First-principles data

Ba4Sc3O10 [I4/mmm] was studied in HSE06, where its mean density of states in a window of roughly ±0.4 eV centred on EF equals 0.681 states/eV per atom.
the tetragonal Ag₅Cu₃ (100) surface [I4mm, No. 107] (3.9 Å thin film) was studied in r2SCAN (remark: doubtful), where its mean density of states in a window of roughly ±0.2 eV centred on EF equals 0.263 states/eV per atom.
the monoclinic ordered Hg₀.₅Zn₀.₅S₀.₅Se₀.₅ (010) surface [Pm, No. 6] (10.1 Å thin film) was studied in HSE06, where its surface energy γ equals 0.20 J m⁻².
the rhombohedral AgAu₂GaSc₄ (112̄0) surface [R3̄m, No. 166] (4.7 Å thin film) was studied in HSE06 (remark: doubtful: it includes the strain energy of another functional's geometry), where its surface energy γ equals 1.22 J m⁻².